Computed values

Task: estimate the HSE06 on r²SCAN geometries result for an O atom (bonded to 3 Ga; to 3 Ga and 1 Zn without the defect; 2.34 Å from the defect) at an O vacancy (charge 0; the missing O was bonded to 1 Ga and 3 Zn; nearest metals Zn at 1.5 Å, Ga at 2.2 Å, Zn at 2.4 Å, Zn at 2.6 Å and Ga at 3.1 Å) in amorphous multicomponent oxide with In, Ga and Zn cations in a mole ratio of 1:3:6 (remark: such values missed their lab check; a learned potential made the glass; it may ionize in a larger cell).
Answer: NQCC C_Q for ¹⁷O 6.15 MHz